First-principles data

NaSrVF6 (#149) | AK13 | maximum local spin moment 1.935 μB
Au2Ag2SnBi (#107) | PBEsol (remark: without LO-TO splitting) | top zone-centre optical mode 145 cm^-1
Pd4Cu5(0 0 1) slab (#71), 10.6 Å thick film | LDA (remark: doubtful: it includes the strain energy of another functional's geometry) | surface energy σ 2.1 J m⁻²
ScBi2SeS3Cl (#8) | LDA (remark: doubtful: it includes the strain energy of another functional's geometry) | formation energy from the elements -1.1 eV per atom
La3Se4 (I-43d) | optB88-vdW | D(E) averaged from about 0.4 eV below to about 0.4 eV above EF 0.792 states/eV per atom
B7P4AsSb2 (Cm), neutral B vacancy (site 5 of 7), 28-atom cell | HSE06 | calculated E_gap (HOMO-LUMO) 0.000 eV
La3Y3ScSe8 (R-3m) | r2SCAN | D(E) averaged from about 0.4 eV below to about 0.4 eV above EF 0.511 states/eV per atom
MnSb2S4 (#2), bromine substitutional on sulfur (site 2 of 4), on 1 of 16 sublattice sites | TM (remark: not the ground state; doubtful: the moment doesn't fit the electron count, so bands are partly filled on this k-mesh) | total magnetic moment per cell 20.21 μB | maximum local spin moment 4.314 μB
Hf5Zn3(1 1 0) slab (#123), 6.8 Å thick film | PBEsol | surface energy σ 2.0 J m⁻²
PbVAsO6 (P312), neutral Li interstitial, 27-atom cell | r2SCANh (remark: doubtful) | calculated largest gap near EF 0.441 eV | calculated E_gap (HOMO-LUMO) 0.000 eV
Nb5Ni, (010) surface slab, parent-cubic {110} orientation, thickness of about 13 Å, with replacement of the outermost niobium by vanadium | HISS+SOC | calculated Eg 0.0 eV
BaMgZnGa2(1 0 0) slab (#119), 9.1 Å thick film | PBEsol | D(E) averaged from about 0.2 eV below to about 0.2 eV above EF 0.560 states/eV per atom
La3Co3Sb(0001) slab (#176), 8.5 Å thick film | r2SCAN | magnetic moment per atom 0.1 μ_B/atom
Ru2CoNi2Al3 (#160) | PBEsol | D(E) averaged from about 0.4 eV below to about 0.4 eV above EF 0.764 states/eV per atom | electron spin polarization in an energy window around EF -36.84 % | maximum local spin moment 1.682 μB
rutile TiO2 (P42/mnm), (001) surface, 4.4 Å film | r2SCAN | CBM depth below vacuum 3.9 eV; vs measured: TiO2 (rutile, P42/mnm): electron affinity 4 eV (single crystal, derived from Au barrier height, assuming effective mass 9 m0, Au Schottky barrier)
Mg2Zn3SSe4 (R3m), (11-20) surface, 6.0 Å film | r2SCAN | calculated Eg 2.8 eV
Mo3Co2PtAl2 (#6), neutral aluminum vacancy defect (12-fold site), 32-atom supercell, elemental reference states | r2SCAN (remark: doubtful) | formation enthalpy 1.2 eV
Fe3Ni2(1 0 0) slab (#53), 6.0 Å thick film | PBEsol | work function 4.9 eV
Y3RhIn2Al3(10-10) slab (#189), 12.3 Å thick film | HSE12 | calculated Eg 0.0 eV
SiTe2 (C2/c), Nb substituting for Si, 1 in 12 | r2SCAN+D3(BJ) | length of lattice vector a 11.66 angstrom | unit-cell edge length b 6.696 angstrom | c 6.438 angstrom | average distance from the dopant site to its 4 nearest neighbors 2.661 angstrom | relative change in volume per atom 0.423 %
CaIr2SiGe (#107) | PET-OMat-S (machine-learned potential) | formation energy from the elements -0.8 eV per atom
6H-ZnS (#186), platinum substitutional on zinc (site 1 of 3), with 4.17% platinum | r2SCAN | length of lattice vector a 3.817 angstrom | c 18.65 angstrom | average distance from the dopant site to its 4 nearest neighbors 2.372 angstrom | relative change in volume per atom 0.186 %
FePd3 (I4/mmm), neutral Pd vacancy (site 1 of 3), 32-atom cell, Pd-rich | HSE06 (remark: doubtful: it includes the strain energy of another functional's geometry) | formation enthalpy 1.6 eV
Sc4SnSe2S (#74) | HISS | calculated Eg 0.0 eV